Simulation summary

PBEsol on HSE06 geometries gives the Ti_Hf–Zr_Hf center in monoclinic HfO₂ (charge -2, spin 1, about C1 symmetry, nucleus: Hf with 7 O at 2.05 to 2.25 Å, 4.02 Å from the atom with the most spin) a net unpaired spin inside the atomic Voronoi polyhedron of 0.008 electrons.
r²SCAN on HSE06 geometries gives Au on Si's site next to Bi on Si's site in diamond cubic Si [Fd-3m] (charge -1, spin 1/2, about C1 symmetry, nucleus: Si with 3 Si at 2.32 to 2.36 Å and 1 Au at 2.37 Å, 3.91 Å from the atom with the most spin) a net unpaired spin inside the atomic Voronoi polyhedron of 0.168 electrons.
DD-PBE0 on HSE06 geometries gives Ag_Si in 4H-SiC (4H polytype, charge -1, spin 1, on the hexagonal site of Si, about C3v symmetry, nucleus: Si with 4 C at 1.83 to 1.89 Å, 1.83 Å from the atom with the most spin, mean of 3 alike) a net unpaired spin inside the atomic Voronoi polyhedron of 0.003 electrons.
DD-PBE0 on HSE06 geometries predicts that the Sc_Hf–Y_Hf center in ZrHfO₄ [#7] (polar orthorhombic phase, Hf and Zr in alternate (001) planes, charge -1, spin 1/2, about C1 symmetry, nucleus: Y with 7 O at 2.16 to 2.43 Å, part of the defect, 2.43 Å from the atom with the most spin) (remark: this charge is never the stable one) has a net unpaired spin inside the atomic Voronoi polyhedron of 0.005 electrons.